First-principles data

r²SCAN run on wurtzite GaN [P63mc], v_Ga–Cd_Ga, net spin 2 μB at charge +2 and 1 μB at charge +1 (remark: the same atoms are lower as another defect; one charge would lose its carrier to a band) finished: offset ΔQ of the potential energy curve minima for charge states +2 and +1 = 1.83 amu^½ Å, maximum atomic displacement between charge states +2 and +1 = 0.20 Å
DD-RSH-CAM run on cubic AlP, Pt_i (remark: a lower state may be missing; this method missed its lab check) finished: lowest stable charge state = 0.00 e
rev-vdW-DF2 run on ZrSSe (Se-Zr-S from the bottom) on HfSe2 bilayer with both layers on AbC sites, sites lettered from the bottom, anions in capitals, strained to a common lattice (remark: not checked against measurements; sensitive to the choice of valence shells) finished: interlayer gap Δz between the interfacial atomic planes = 2.990 Å
HSE06 on r²SCAN geometries run on amorphous In-Ga-Zn oxide (In:Ga:Zn = 2:3:1), Zn atom (bonded to 4 O; 2.96 Å from the defect) at an O vacancy (charge +2; the missing O was bonded to 1 In and 2 Ga; nearest metals Ga at 2.2 Å, In at 2.2 Å, Ga at 2.8 Å, Zn at 3.0 Å and In at 3.1 Å) (remark: such values missed their lab check; a learned potential made the glass) finished: ⁶⁷Zn NQCC (C_Q) = -11.2 MHz
r²SCAN ΔSCF run on amorphous In-Ga-Zn oxide (In:Ga:Zn = 1:2:1), O atom (of a hydroxyl; neighbours Ga at 1.96 Å (which has 5 O), Ga at 2.22 Å (5 O), In at 2.29 Å (4 O); H at 0.972 Å; 0.97 Å from the defect) at interstitial H (charge -1; as a hydroxyl; nearest metals Ga at 2.5 Å, Ga at 2.5 Å, Ga at 2.8 Å, In at 2.8 Å and In at 3.0 Å) (remark: a learned potential made the glass; it may ionize in a larger cell; metals trap two of the electrons, and in HSE06 such forms are almost never as stable as charge +1; includes a lasting rearrangement of the glass; without the cell's charged background, about 0.2 eV higher per unit of positive charge) finished: EB(O 1s) − ⟨EB(O 1s, defect-free film)⟩ = 1.63 eV
PBEsol on HSE06 geometries run on wurtzite AlN, Si_Al–Ge_Al, charge -1, spin 1/2, about Cs symmetry (remark: this charge is never the stable one) finished: integrated spin density summed over all Al sites = 0.25 electrons, integrated spin density summed over all Ge sites = 0.40 electrons, integrated spin density summed over all N sites = 0.34 electrons, integrated spin density summed over all Si sites = 0.01 electrons
BEEF-vdW on rev-vdW-DF2 geometries run on clean (001) surface of monoclinic ZrO2, ordered monolayer of the thiol C10H5F17S (R-SH → RS* + H*, R = 1H,1H,2H,2H-perfluorodecyl, H* on a surface anion) (remark: this kind of calculation missed its lab check; at one density or more, includes a rearrangement of the surface) finished: optimal packing density among 1.86, 2.48 and 3.73 (lowest energy per molecule) = 2.48 molecules/nm²
r²SCAN+rVV10//rev-vdW-DF2 run on dissociation of adsorbed CH3OH into CH3O* and H* on Ru(10-15) bearing 1.2 2,4-dimethylpentadienyl per nm², 1.69 nm² cell, dmpd: 2,4-dimethylpentadienyl (remark: the same calculation in rev-vdW-DF2 missed its lab check on clean surfaces' barriers) finished: reaction barrier measured from the adsorbed reactant = 0.47 eV, reverse barrier height, Eb,rev, from products at infinite separation on the surface = 1.31 eV
rev-vdW-DF2 run on MoO2Br2 on Si-terminated tetragonal MoSi2(112) with 16.9 preadsorbed Si atoms/nm², 1.24 nm² cell (remark: the surface itself rearranges; the layer rearranges into a lower form than its reference; the layer has a lower arrangement that the search missed) finished: sum of net atomic Bader charges over the adsorbate = -1.27 e, adsorbate-induced work function change = 0.77 eV, maximum harmonic vibrational wavenumber of the adsorbate = 998 1/cm
HSE06 ΔSCF on r²SCAN geometries run on amorphous In-Ga oxide (In:Ga = 1:5), O atom (neighbours Ga at 1.88 Å (which has 5 O), Ga at 1.96 Å (5 O), In at 2.19 Å (6 O), In at 2.33 Å (6 O)), defect-free, quenched sample 4 (remark: not checked against measurements; a learned potential made the glass) finished: EB(O 1s) − ⟨EB(O 1s, defect-free film)⟩ = 0.02 eV
r²SCAN+rVV10 run on hydroxylated α-cristobalite SiO2(101) (single silanols, 4.9 OH/nm²), band of the Ru-C stretch of CH bonded to two C and Ru (one mode per cell) at the reacting site before the step O-Ru(C5H5)* + HCOOH → O-Ru(O2CH)* + CpH (earlier: RuCp2 binds at O-H and loses Cp as CpH), 1.6 nm² cell (remark: such values missed their lab check in r2SCAN+rVV10; less sure, as it couples to atoms that were held) finished: harmonic vibrational wavenumber ν̃ = 457 1/cm, harmonic vibrational frequency upon H-to-D isotopic substitution = 432 1/cm
rev-vdW-DF2 run on transition-state structure for O diffusing into RuAl(110) (Al/Ru termination), the most weakly bound atom of an adsorbed layer of 10.5 O atoms/nm² (8 per cell), with the others left on the surface, between its most stable site on the surface and that up to 2.15 Å deep (remark: the saddle leads to a state with another adatom moved) finished: max. host atom displacement (combined effect of all O in the cell) = 1.40 Å, elastic energy stored in the cell's host lattice by all its oxygen atoms = 2.87 eV
PBEsol (partly with r²SCAN force constants) + T-matrix run on cubic diamond (C), Li_i, neutral, 1 unpaired electron (remark: not checked against measurements; leaves out scattering by the defect's spin or reorientation; from a small supercell, whose images affect the defect strongly) finished: minimum resonant phonon-scattering frequency, sharp or broad, from the phase shifts δ(ω) = 15 THz
r²SCAN run on a-InZnO (In:Zn = 1:5), O atom (bonded to 1 In and 3 Zn; 3.10 Å from the defect) at an O vacancy (charge +2; the missing O was bonded to 4 Zn; nearest metals Zn at 1.9 Å, Zn at 2.0 Å, Zn at 2.1 Å, Zn at 2.9 Å and Zn at 3.3 Å) (remark: not checked against measurements; a learned potential made the glass; without the cell's charged background, about 0.2 eV higher per unit of positive charge; with the core hole its sign may differ) finished: initial-state O 1s core-level shift (CLS) from the mean O binding energy in the defect-free film = 0.37 eV, initial-state O 1s core-level shift (CLS) from the same atom's binding energy in the pristine structure = 0.32 eV
HSE06 run on V_O + NH complex near the a-HfO2/a-In2O3 interface, 1.3 Å into the amorphous In2O3 from interface 1 (remark: one site in one model; the passivant doesn't stay bonded at the defect; the defect moves or rebonds away from this site; its depth differs with its charge; this method missed its lab check) finished: a_iso (14N, atom with the most spin, q = +5) = 40.5 MHz
HSE06 on r²SCAN geometries run on amorphous Ga-Zn oxide (Ga:Zn = 1:5), O atom (bonded to 1 Ga and 3 Zn; 3.37 Å from the defect) at interstitial H (charge +1; as a hydroxyl; nearest metals Zn at 2.5 Å, Zn at 2.5 Å, Zn at 2.6 Å, Zn at 2.8 Å and Zn at 2.9 Å) (remark: such values missed their lab check; a learned potential made the glass; includes a lasting rearrangement of the glass) finished: oxygen-17 quadrupolar coupling C_Q = -3.47 MHz
r²SCAN run on (Be, Hf)-codoped AlN in the rocksalt structure (8.33% and 8.33% of cation sites, respectively), stress-free, one quasi-random Al40Be4Hf4N48 cell (remark: the same calculation in HSE06 missed its lab check) finished: calculated band gap (counting any defect levels) = 2.8 eV
transition-state theory on HSE06-D3(BJ)//r²SCAN+rVV10 run on otherwise clean (110)-oriented InAs surface, reaction Al(CH3)2* → AlCH3* + CH3* (decomposition of an adsorbed fragment; the group's CH3 moves to a surface In atom that is bonded to its site, and its Al atom bonds to a surface As atom that is two bonds from its site) at two bonded surface atoms (In-CH3 and As-Al(CH3)2), 1.57 nm² cell (remark: r2SCAN+rVV10 missed its lab check on barriers; the surface rearranged as it relaxed) finished: log10 of the rate coefficient in s⁻¹ for crossing the barrier from the path's starting point at 400 °C = 6.1, log10 of the rate coefficient in s⁻¹ for crossing the barrier from the path's starting point at 550 °C = 7.3, log10 of the rate coefficient in s⁻¹ for crossing the barrier from the path's starting point at 700 °C = 8.1
LAK on r²SCAN geometries run on a-InZnO (In:Zn = 1:3), O atom (bonded to 1 In and 3 Zn at 1.94 to 2.11 Å), defect-free, quenched sample 6 (remark: such values missed their lab check; a learned potential made the glass) finished: oxygen-17 quadrupolar coupling C_Q = 2.05 MHz
HSE06 run on rutile TiO2 [P42/mnm], Mn_Ti, charge 0, spin 3/2, about D2h symmetry, nucleus: Ti with 6 O at 1.92 to 2.00 Å, 3.56 Å from the atom with the most spin, mean of 4 alike (remark: hardly checked against measurements for such a metal) finished: isotropic HFCC of titanium-47 = -0.29 MHz, ⁴⁷Ti anisotropic hyperfine coupling b (A∥ = a + 2b) = -0.12 MHz
ωB97X-D3(BJ) run on protonolysis reaction SiH2(OCH3)2(g) + H2(g) → SiH3OCH3(g) + CH3OH(g) finished: change in entropy from reactants to products at 298 K and 1 bar = 44.9 J/(mol K), zero-point energy correction to the reaction enthalpy = 15.5 kJ/mol
RPBE//rev-vdW-DF2 run on SiH3SiHSiH3 on the Si-terminated (111) surface of CoSi2 precovered with 9.0 Cl/nm², 1.12 nm² cell (remark: the same calculation in rev-vdW-DF2 missed its lab check on clean surfaces; the layer rearranges into a higher form than its reference, and a lower one may exist; a bond is so stretched that an adsorbate may be little more than its pieces; an adsorbed state may be short-lived; may include a further rebuilding of the surface; the clean surface was searched harder than the layer) finished: change in adsorption energy relative to the clean surface (positive = weaker binding) = 3.61 eV
r²SCAN-D4/SMD//B3LYP-D4 run on the aqueous cleavage of the Sc-O bond of ScCl2(H2O)-OSc(OH)2(H2O) (a cluster model of Sc2O3) by HF2⁻, 3 further explicit waters, etchant at 1 mol/L, a path on which the metal first binds the new group (remark: this method missed its lab check; includes the metal's uptake of water; the metal may hold too few waters; forms with a further bridge, which can be much lower, were left out) finished: relative Gibbs energy of IM3 (bond unbroken, new non-aqua ligand on the metal center, separated reactants = 0, 25 °C) = -133.4 kJ/mol, fourth transition-state free energy with respect to infinitely separated reactants (scandium–oxygen bond cleavage, 25 °C) = -113.2 kJ/mol, ΔG of the product complex vs. separated reactants (25 °C) = -138.2 kJ/mol
r²SCAN+rVV10 run on Mn/Nb(100) (single adatom) (remark: functionals disagree on its spin) finished: d_min(adatom–Nb) at the saddle point of the lowest-energy hopping path = 2.36 Å, Δz from the clean surface's topmost atom, at the saddle point of the hop with the lowest activation energy = 1.12 Å, Bader partial charge at the lowest-barrier hop's transition state = -0.30 e, adatom local spin magnetic moment, magnitude, by Hirshfeld analysis at the saddle of the minimum-barrier hop = 3.55 μ_B